We ran r²SCAN on the (11-20) surface of Ru2PtNi [R3m] (8.0 Å film) and found that its DOS near E$_F$ (about ±0.2 eV) is 1.428 states/eV per atom.